Computed values

Q: What does LDA give for ZnGa2SeSTe2 (P1)?
A: The average volume per atom is 25.2 Å³ per atom.